Task: estimate the r2SCAN meta-GGA result for the C-Zn pair (C_{Al}–Zn_{Al}) in alpha-Al2O3 (space group R-3c, rhombohedral) (q = 0) (remark: such values missed their lab check, which had only other elements).
Answer: Al 2p XPS binding energy shift from the pristine host (initial-state approximation, one atom 3.4 Å away from the defect center) -0.19 eV, Al 2p XPS binding energy shift from the pristine host (initial-state approximation, one atom 3.9 Å away from the defect center) -0.75 eV, Al 2p XPS binding energy shift from the pristine host (initial-state approximation, one atom 4.2 Å away from the defect center) -0.16 eV and Al 2p XPS binding energy shift from the pristine host (initial-state approximation, one atom 5.0 Å away from the defect center) -0.47 eV

Q: What does r2SCAN meta-GGA give for an O dopant on a N site in aluminum nitride AlN (q = -1) (remark: such values missed their lab check, which had only other elements)?
A: The Al 2p XPS binding energy shift from the pristine host (initial-state approximation, one atom 5.3 Å away from the defect center) is -0.55 eV.